{"compound": "BaPbRhGe2", "space_group": "Fmm2", "method": "LDA (VWN)", "density of states N(E) averaged over approximately EF ± 0.4 eV [states/eV per atom]": 0.450}
{"compound": "TaMo3S7Te", "space_group": "P3m1", "system": "neutral Mo interstitial, 36-atom simulation cell, with respect to the elemental phases", "method": "r2SCAN+rVV10", "formation enthalpy [eV]": 2.54}